three-coordinated Si dangling-bond site (all three neighbours Si) near the interface of HfO2/SiO2 on a Si(001) substrate, 0.6 Å into the Si from interface 4, the lower (001) face of Si against SiO2, total charge 0, reaction: Si• + H2O → Si-OH + H
functional: HSE06 hybrid DFT
remark: one path at one site in one model; the released atom ends up bonded, not free; not checked against measurements
energy of the reaction-path starting point relative to the neutral dangling bond and H2O at infinite separation: 0.14 eV
E_TS − E(DB⁰) − E(H2O, gas): 1.35 eV
final-state energy on the reaction path, measured from the unreacted neutral dangling bond and isolated H2O: 0.47 eV

trivalent Si center back-bonded to two Si atoms and one O atom near the Si(001)/Al2O3 interface, 0.6 Å into the Si from interface 1, the upper (001) face of Si against Al2O3, total charge 0, reaction: Si• + H2O → Si-OH + H
functional: HSE06 hybrid DFT
remark: one path at one site in one model; the released atom ends up bonded, not free; an end point may not be fully relaxed; the path dips below its start; not checked against measurements
energy of the reaction-path starting point relative to the neutral dangling bond and H2O at infinite separation: 0.03 eV

threefold-coordinated Ga atom with one dangling bond and three N neighbours, near the interface between SiO2 and the polar faces of GaN, 0.7 Å into the GaN from interface 1, the Ga face, (0001), of GaN against SiO2, total charge 0, reaction: Ga• + H2O → Ga-OH + H
functional: HSE06 hybrid DFT
remark: one path at one site in one model; the dangling bond's spin starts on another atom; the released atom ends up bonded, not free; not checked against measurements
energy of the reaction-path starting point relative to the neutral dangling bond and H2O at infinite separation: -1.25 eV

Si dangling bond back-bonded to two O atoms and one Si atom near the SiO2/Si0.75Ge0.25(110) interface (Si0.75Ge0.25 strained to Si), 1.4 Å into the amorphous SiO2 from interface 1, total charge 0, reaction: Si• + H2O → Si-OH + H
functional: RPBE
remark: one path at one site in one model; the released atom ends up bonded, not free; an end point may not be fully relaxed; the path dips below its start; not checked against measurements
energy of the reaction-path starting point relative to the neutral dangling bond and H2O at infinite separation: 0.35 eV

threefold-coordinated Ga atom with one dangling bond and three N neighbours, near the interface between SiO2 and the polar faces of Al0.25Ga0.75N, 0.6 Å into the Al0.25Ga0.75N from interface 1, the metal face, (0001), of Al0.25Ga0.75N against SiO2, total charge 0, reaction: Ga• + H2O → Ga-OH + H
functional: HISS
remark: one path at one site in one model; the released atom ends up bonded, not free; an end point may not be fully relaxed; may include a change elsewhere in the stack; the reactants have a lower arrangement; not checked against measurements
energy of the reaction-path starting point relative to the neutral dangling bond and H2O at infinite separation: -1.56 eV

unsaturated bond on a Si atom bonded to three C atoms, close to the interface of Al2O3 on 4H-SiC(0001), 0.8 Å into the 4H-SiC from interface 1, the Si face, (0001), of 4H-SiC against Al2O3, total charge 0, reaction: Si• + H2O → Si-OH + H
functional: r2SCAN+rVV10
remark: one path at one site in one model; an end point may not be fully relaxed; not checked against measurements
energy of the reaction-path starting point relative to the neutral dangling bond and H2O at infinite separation: -0.42 eV

Si dangling bond back-bonded to three Si atoms near the HfO2/Si(001) interface, 0.6 Å into the Si from interface 1, the upper (001) face of Si against HfO2, total charge 0, reaction: Si• + H2O → Si-OH + H
functional: HSE06 hybrid DFT
remark: one path at one site in one model; the released atom ends up bonded, not free; an end point may not be fully relaxed; not checked against measurements
energy of the reaction-path starting point relative to the neutral dangling bond and H2O at infinite separation: -0.01 eV
final-state energy on the reaction path, measured from the unreacted neutral dangling bond and isolated H2O: 0.34 eV

a Ge dangling bond (backed by two Si and one Ge) near the interface of SiO2 on relaxed Si0.25Ge0.75(001), 1.4 Å into the Si0.25Ge0.75 from interface 1, total charge 0, reaction: Ge• + H2O → Ge-OH + H
functional: HISS
remark: one path at one site in one model; the released atom ends up bonded, not free; not checked against measurements
energy of the reaction-path starting point relative to the neutral dangling bond and H2O at infinite separation: 0.07 eV
E_TS − E(DB⁰) − E(H2O, gas): 1.76 eV
final-state energy on the reaction path, measured from the unreacted neutral dangling bond and isolated H2O: 0.65 eV

threefold-coordinated Si atom (C_3≡Si•) near the interface of SiO2 on polar 4H-SiC faces, 0.8 Å into the 4H-SiC from interface 1, the Si face, (0001), of 4H-SiC against SiO2, total charge 0, reaction: Si• + H2O → Si-OH + H
functional: HISS
remark: one path at one site in one model; the released atom ends up bonded, not free; not checked against measurements
energy of the reaction-path starting point relative to the neutral dangling bond and H2O at infinite separation: -0.31 eV
E_TS − E(DB⁰) − E(H2O, gas): 0.96 eV
final-state energy on the reaction path, measured from the unreacted neutral dangling bond and isolated H2O: -1.96 eV

a Si dangling bond (backed by two Si and one O) near the interface of SiO2 on Si(001) (model 3), 0.7 Å into the Si from interface 2, total charge 0, reaction: Si• + H2O → Si-OH + H
functional: r2SCAN+rVV10
remark: one path at one site in one model; the released atom ends up bonded, not free; an end point may not be fully relaxed; not checked against measurements
energy of the reaction-path starting point relative to the neutral dangling bond and H2O at infinite separation: 0.63 eV
E_TS − E(DB⁰) − E(H2O, gas): 0.69 eV
final-state energy on the reaction path, measured from the unreacted neutral dangling bond and isolated H2O: -0.35 eV

Ga DB (As_2O back-bonded) near Al2O3/In0.5Ga0.5As(001) with cation termination, 0.5 Å into the In0.5Ga0.5As from interface 1, the upper cation-terminated (001) face of In0.5Ga0.5As against Al2O3, total charge 0, reaction: Ga• + H2O → Ga-OH + H
functional: LC-ωPBE
remark: one path at one site in one model; the dangling bond's spin starts on another atom; the released atom ends up bonded, not free; the reactants have a lower arrangement; not checked against measurements
energy of the reaction-path starting point relative to the neutral dangling bond and H2O at infinite separation: -0.44 eV

Si dangling bond back-bonded to one Ge, one O and one Si near the interface of HfO2/SiO2 on Si0.5Ge0.5(001) pseudomorphically strained to Si, 0.7 Å into the Si0.5Ge0.5 from interface 1, the upper (001) face of Si0.5Ge0.5 against SiO2, total charge 0, reaction: Si• + H2O → Si-OH + H
functional: HSE06 hybrid DFT
remark: one path at one site in one model; the molecule starts bonded to another atom; the released atom ends up bonded, not free; not checked against measurements
energy of the reaction-path starting point relative to the neutral dangling bond and H2O at infinite separation: -1.46 eV

DB_Si (Ge2Si back-bond configuration) near the Si0.75Ge0.25(001)/SiO2/HfO2 interface (Si0.75Ge0.25 at the in-plane lattice constant of Si), 0.6 Å into the Si0.75Ge0.25 from interface 4, the lower (001) face of Si0.75Ge0.25 against SiO2, total charge 0, reaction: Si• + H2O → Si-OH + H
functional: RPBE
remark: one path at one site in one model; the released atom ends up bonded, not free; may include a change elsewhere in the stack; not checked against measurements
energy of the reaction-path starting point relative to the neutral dangling bond and H2O at infinite separation: 0.62 eV
E_TS − E(DB⁰) − E(H2O, gas): 1.81 eV
final-state energy on the reaction path, measured from the unreacted neutral dangling bond and isolated H2O: 0.75 eV

threefold-coordinated Si atom with one dangling bond and three N neighbours, near the interface between Si3N4 and the polar faces of Al0.25Ga0.75N, 1.0 Å into the amorphous Si3N4 from interface 2, the N face, (000-1), of Al0.25Ga0.75N against Si3N4, total charge 0, reaction: Si• + H2O → Si-OH + H
functional: HISS
remark: one path at one site in one model; the released atom ends up bonded, not free; not checked against measurements
energy of the reaction-path starting point relative to the neutral dangling bond and H2O at infinite separation: -0.09 eV
E_TS − E(DB⁰) − E(H2O, gas): 1.23 eV
final-state energy on the reaction path, measured from the unreacted neutral dangling bond and isolated H2O: 0.30 eV

a Ga dangling bond (backed by two As and one O) near the interface of Al2O3 on Ga-terminated GaAs(001), 0.8 Å into the GaAs from interface 1, the upper cation-terminated (001) face of GaAs against Al2O3, total charge 0, reaction: Ga• + H2O → Ga-OH + H
functional: LC-ωPBE
remark: one path at one site in one model; the released atom ends up bonded, not free; an end point may not be fully relaxed; not checked against measurements
energy of the reaction-path starting point relative to the neutral dangling bond and H2O at infinite separation: -0.48 eV

Ge dangling bond back-bonded to three Ge atoms near the Al2O3/Ge(001) interface, 0.6 Å into the Ge from interface 2, the lower (001) face of Ge against Al2O3, total charge 0, reaction: Ge• + H2O → Ge-OH + H
functional: RPBE
remark: one path at one site in one model; the bonds that change differ from those named; the released atom ends up bonded, not free; the start is hardly a minimum; not checked against measurements
energy of the reaction-path starting point relative to the neutral dangling bond and H2O at infinite separation: 0.20 eV

a Si dangling bond (backed by one Ge, one O and one Si) near the interface of SiO2 on Si0.5Ge0.5(001) strained to Si, 0.7 Å into the Si0.5Ge0.5 from interface 2, total charge 0, reaction: Si• + H2O → Si-OH + H
functional: LC-ωPBE
remark: one path at one site in one model; the released atom ends up bonded, not free; not checked against measurements
energy of the reaction-path starting point relative to the neutral dangling bond and H2O at infinite separation: 0.99 eV
E_TS − E(DB⁰) − E(H2O, gas): 1.10 eV
final-state energy on the reaction path, measured from the unreacted neutral dangling bond and isolated H2O: 0.17 eV

trivalent Ge center back-bonded to two Ge atoms and one O atom near the Ge(001)/GeO2 interface, 0.9 Å into the Ge from interface 1, total charge 0, reaction: Ge• + H2O → Ge-OH + H
functional: LC-ωPBE
remark: one path at one site in one model; the released atom ends up bonded, not free; an end point may not be fully relaxed; the path dips below its start; not checked against measurements
energy of the reaction-path starting point relative to the neutral dangling bond and H2O at infinite separation: 0.21 eV

DB_In (back bonds to 2 As + 1 O) near the HfO2/InAs interface on the In-terminated (001) face of InAs, 0.3 Å into the InAs from interface 1, the upper cation-terminated (001) face of InAs against HfO2, total charge 0, reaction: In• + H2O → In-OH + H
functional: RPBE
remark: one path at one site in one model; the released atom ends up bonded, not free; an end point may not be fully relaxed; not checked against measurements
energy of the reaction-path starting point relative to the neutral dangling bond and H2O at infinite separation: 0.39 eV